Calculated properties

[Fe(C4H5NO4)(H2O)3]+ in water, distorted octahedral, sextet, ligand bound by 1 amine N and 2 carboxyl O; ligand, in any protonation state: iminodiacetate
functional: ωB97M-V/SMD//B3LYP-D4 with no outer waters
Wiberg bond order from Fe to the ligand's carboxyl O: 0.38
Wiberg bond order from Fe to the ligand's amine N: 0.27
lowest Wiberg bond order from Fe to water: 0.20
highest Wiberg bond order from Fe to water: 0.22